chalcopyrite ZnSiN2; HISS; computed bandgap energy: 5.3 eV
ZnSiO3 ilmenite, uniaxial strain ε = -0.75% along [1-100]; r2SCANh; computed lowest direct band-gap energy E_dir: 5.915 eV
MgCd5Zn4Sn2 in I4/mmm; r2SCAN; density: 7.422 g/cc; average nearest-neighbor distance: 2.921 Å; length of lattice vector a: 4.328 Å; lattice parameter c: 25.93 Å; average distance d_avg from Mg to the 8 nearest atoms: 2.914 Å; average distance d_avg from Cd to the 8 nearest atoms: 2.969 Å
In5P3As2 in Imm2; r2SCAN; hole conductivity effective mass (directional harmonic mean): 0.118 mₑ; Voigt–Reuss–Hill shear modulus: 32.36 GPa; Hill-averaged Young's modulus: 83.07 GPa; Voigt-Reuss-Hill Poisson ratio ν_VRH: 0.283; HV (empirical estimate): 4.887 GPa
In5As4Sb in R3m, +0.75% uniaxial strain along [11-20]; PET-MAD-S 1.6 (machine-learned potential); E_strained − E_unstrained: 0.299 meV atom⁻¹; σ (uniaxial, tension positive): 0.457 GPa
Li3PSe4 in P-43m; LAK; conduction-band effective mass: 0.66 mₑ
Cu3Ag in I4/mmm; RPA@r2SCAN; enthalpy of formation: 0.1 eV per atom
Ti3InSi2 in P4/mmm; HISS; computed bandgap energy: 0.0 eV
IO2F in Cc, +3% (010) biaxial strain; LDA; computed bandgap energy: 2.4 eV
Cu3AgIn in Cm; PBEsol; V/N: 14 Å3/atom
ZnMoO4 in C2/c; r2SCAN; conduction-band effective mass: 1.79 mₑ
FeCo2Pd in P4mm; vdW-DF-cx (remark: doubtful: it includes the strain energy of another functional's geometry); enthalpy of formation: 0.0 eV per atom